r2SCAN with spin-orbit coupling, by independent particles and with the shift to HSE06's gap, where absorption reaches 1 per μm run on Pb₄La₂O₇ (P-1), gap: HSE06, wavelength: 589, thickness: 500 finished: threshold energy hν for an absorption coefficient of 1 per μm including the spin-orbit interaction = 3.25 eV
r2SCAN with spin-orbit coupling, by independent particles and with the shift to G0W0's gap, where absorption reaches 1 per μm run on In2TeSe (R3m), gap: G0W0, wavelength: 589, thickness: 500 finished: threshold energy hν for an absorption coefficient of 1 per μm including the spin-orbit interaction = 1.04 eV